pristine Mo(110) against a methylated amorphous SiO2 model of SiOCH bearing 2.8 Si-CH3 and 1.4 OH groups per nm², initial uptake of tricarbonyl(cycloheptatriene)molybdenum with no inhibitor, at 10 Pa precursor by transition-state theory on optB88-vdW//r²SCAN+rVV10 (no better than guessing on published processes) (remark: r2SCAN+rVV10 missed its lab check on sticking probabilities; first steps on ideal surfaces, not a film's selectivity; one patch of a glass that a learned potential made; the limits are for a further step that takes 1 s or no time; the slab may have a lower form; this approach missed its lab check on selectivity; uptake on Mo(110) may be too high; uptake on SiOCH may be too low) => lower bound on the uptake rate on Mo(110) relative to that on SiOCH at 150 °C, as log10 5.1, lower bound on the uptake rate on Mo(110) relative to that on SiOCH at 250 °C, as log10 5.4, lower bound on the uptake rate on Mo(110) relative to that on SiOCH at 350 °C, as log10 5.6, upper limit of log10(R_Mo(110)/R_SiOCH) for uptake at 150 °C 10.8, upper limit of log10(R_Mo(110)/R_SiOCH) for uptake at 250 °C 12.3, upper limit of log10(R_Mo(110)/R_SiOCH) for uptake at 350 °C 12.1